Q: What does DD-PBE0 on HSE06 geometries give for Mg on Ga's site next to S on O's site in β-Ga2O3 (C2/m) (charge 0, spin 1/2, on the O site with 3 Ga at a mean 1.91 Å and the Ga site with 6 O at a mean 2.00 Å, about C1 symmetry, nucleus: Mg with 5 O at 1.97 to 2.14 Å and 1 S at 2.55 Å, part of the defect, 2.55 Å from the atom with the most spin) (remark: this charge is never the stable one; the isotropic part lacks core polarization)?
A: The isotropic ²⁵Mg hyperfine coupling a is -1.77 MHz and the axial ²⁵Mg hyperfine coupling b (A∥ = a + 2b) is -0.92 MHz.